[r2SCAN+U] O₈P₂SrV (C2/m): electric field gradient Vzz at Sr = -7.63 ×10²¹ V/m², EFG asymmetry parameter η at the Sr site = 0.33, Sr quadrupolar coupling magnitude = 56.2 MHz, highest NQR transition frequency for Sr = 9.29 MHz, electric field gradient Vzz at V = -5.55 ×10²¹ V/m², EFG asymmetry parameter η at the V site = 0.97
[DFT (r2SCAN)] GaIn₄IrY (P4/mmm): DOS at the Fermi level (SOC included) = 0.32 per eV per atom
[r2SCAN+rVV10] Cl₆NaTeTl (P3̄1c): convex hull distance ΔE_hull = 37 meV atom⁻¹, cohesive energy per atom = 2.72 eV/atom, mass density = 3.43 g cm⁻³, ΔEf with SOC = -1.152 eV/atom
[DFT (r2SCAN)] YFeSb2 (P4/nmm): reflectance trough wavelength = 460 nm, reflectance at the dip = 42 %
[r2SCAN+SOC] B₆ClO₁₀Rb₃ (R3m): spin splitting of the valence band = 16 meV, valence-band spin-splitting strength αv = 0.13 eV Å, conduction-band spin splitting = 0.00 meV
[DFT (r2SCAN)] Nb6CoRu (Pm-3): plasma energy = 3.20 eV, √⟨v_F²⟩ = 3.11 ×10⁵ m/s, bulk resistivity × electron mean free path = 16.8 ×10⁻¹⁶ Ω m²
[DFT (r2SCAN)] Ti4Fe5Ga (P4/mmm): incompressibility = 176 GPa
[DFT (r2SCAN)] Li8Ta2O9 (P-1): stiffness matrix element C11 = 220 GPa, stiffness matrix element C12 = 59.1 GPa, stiffness matrix element C13 = 38.9 GPa, stiffness matrix element C22 = 224 GPa, stiffness matrix element C23 = 67.8 GPa, stiffness matrix element C33 = 204 GPa